Simulation summary

According to HISS, H_i in a-Sn-Zn-O (Sn:Zn = 1:2) (average over sites) (remark: a learned potential made the glass; not checked against measurements; some of its traps are shallow in r2SCAN, and may ionise in a larger cell) has a reaction energy ΔE for converting the hydride to OH beside two trapped electrons in the -1 charge state of -0.60 eV.

According to HISS, H_i in a-In-Sn-O (In:Sn = 1:1) (average over sites) (remark: a learned potential made the glass; not checked against measurements; some of its traps are shallow in r2SCAN, and may ionise in a larger cell) has a reaction energy ΔE for converting the hydride to OH beside two trapped electrons in the -1 charge state of -1.01 eV.